First-principles data

am-HfO2 with a surface OH concentration of 6.7 per nm², F atom (bonded to Xe; accepting an H bond from O) of intact adsorbed XeF2, adsorbate coverage of 0.84 per nm² by r2SCAN+rVV10 (remark: one small patch, and a learned potential made the glass; at best metastable, as a reacted form is lower) => interatomic distance between bonded F and Xe atoms 1.99 Å, H-bond distance as acceptor, measured to the H on the donor O 1.93 Å, z coordinate relative to the highest non-hydrogen atom of the slab without adsorbate 0.5 Å